Simulation summary

Calculations on H2 adsorbed on methyl-terminated amorphous SiO2 (model SiOCH, 2.8 Si-CH3 nm⁻² and 1.4 OH nm⁻²) with WF6 chemisorbed via O-H* + WF6 → O-WF5* + HF (A = 1.45 nm² per cell) with optB88-vdW//r2SCAN+rVV10 (remark: not checked against measurements; one patch of a glass that a learned potential made; the slab may have a lower form) yield an adsorption energy for molecular (undissociated) adsorption, negative if favorable of -0.14 eV.
Calculations on the gas-phase dissociative ionization e⁻ + WCp(CO)2(NO) → W(CO)2(NO)⁺ + Cp + 2 e⁻ with r2SCAN-D4//ωB97X-D3(BJ) (remark: not checked against measurements) yield a thermochemical threshold Eth(0 K) of 12.55 eV.
Calculations on Al(C2H5)Cl on Al-terminated γ-TiAl(110) with RPBE//rev-vdW-DF2 (remark: the same calculation in rev-vdW-DF2 missed its lab check) yield a reaction energy to form it from solid aluminum and gaseous CH4, HCl and H2 of -0.25 eV.
Calculations on a free-standing (-111) film of 6 cation layers cut from monoclinic (P21/c) HfO2 (bare, doped with 2 Al for Hf and 1 O vacancy per 44 Å² cell, dopants in the second cation layer) with one-shot HSE06 on r2SCAN+rVV10 orbitals and geometries (remark: the same calculation in r2SCAN+rVV10 missed its lab check) yield an energy change on moving Al from the slab center to the given site (negative if downhill) of -0.296 eV per Al.
With r2SCAN+rVV10 on rescaled rev-vdW-DF2 geometries, we obtain for Al-doped stepped Mo(321) (one dopant atom on the Mo site 2.3 Å below the surface) (remark: the same calculation in rev-vdW-DF2 missed its lab check on pure metals) an E_f(Al_Mo) with respect to solid Al and Mo of -0.52 eV and a segregation energy relative to the equivalent site 4.0 Å below the surface (negative if this site is favored) of 0.04 eV.
With r2SCAN+rVV10, we obtain for monoclinic (P21/c) HfO2 with Al on 3.12% of the cation sites, Gd on 3.12% of the cation sites and compensating vacancies on 1.56% of the O sites (stress-free, one quasi-random Hf30AlGdO63 cell) (remark: not checked against measurements) a mean high-frequency relative permittivity of 4.52.
Calculations on the initial uptake of bis(cyclopentadienyl)ruthenium with no inhibitor on bare Pt(111) versus amorphous SiO2 with 4.1 OH per nm² (precursor at 10 Pa) with transition-state theory on optB88-vdW//r2SCAN+rVV10 (no better than guessing on published processes) (remark: r2SCAN+rVV10 missed its lab check on sticking probabilities; first steps on ideal surfaces, not a film's selectivity; one patch of a glass that a learned potential made; the slab has a lower form; this approach missed its lab check on selectivity; uptake on Pt(111) may be too high) yield a base-10 logarithm of the uptake rate on Pt(111) relative to SiO2 at 150 °C of 14.4, a base-10 logarithm of the uptake rate on Pt(111) relative to SiO2 at 250 °C of 11.6 and a base-10 logarithm of the uptake rate on Pt(111) relative to SiO2 at 350 °C of 9.6.
With PBE0-D3(BJ), we obtain for gaseous MoCpH(CO)3 a min. d(Mo-C) (central atom–ligand) of 1.963 angstrom, a maximum Mo-C distance between the central atom and its ligands of 2.377 angstrom, a distance from the central Mo to the ligand H atom of 1.700 angstrom, an intrinsic atomic orbital charge on the central Mo of 0.47 e and a q(Mo) of the central atom from Bader analysis of 1.33 e.
Calculations on a Si vacancy near the interface of SiO2 on Si(001) under 1.5% biaxial compression (2.1 Å deep on the Si side of interface 1, 4 Si bonds at the site) with DFT-HSE06 (remark: one site in one model; this method missed its lab check) yield an isotropic part of the 29Si hyperfine tensor at the atom with the largest spin, charge state -1 of -290.6 MHz.
With r2SCAN+rVV10, we obtain for Nd-substituted GaN in the layered hexagonal phase, kept flat, with Nd at 33.3% cation-site occupancy (σ = 0, single SQS configuration, Ga32Nd16N48) (remark: not checked against measurements) a unit-cell parameter a of 3.566 angstrom and a lattice parameter c of 5.147 angstrom.
Calculations on gaseous MoF5(NHtBu)⁻ (doublet, anion of: (tert-butylamido)pentafluoromolybdenum) with ωB97X-D3(BJ) yield a zero point energy (ZPE) of 4.068 eV.
Calculations on an N atom (bonded to 3 Si at 1.67 to 1.84 Å; 1.8 Å from the defect's centre; 1.8 Å into the amorphous Si3N4 from the interface) at a Si dangling bond (backed by two N and one O) (charge 0; spin moment 1 μB; 0.7 Å into the amorphous Si3N4 from the interface) in a stack of SiO2-on-Si3N4 structure with PBEsol ΔSCF on HSE06 geometries (remark: atoms' shifts narrowly missed their lab check; one small model of the interface; the mean of any spin-split line) yield a N 1s binding energy shift with respect to the same atom without the defect of -0.04 eV.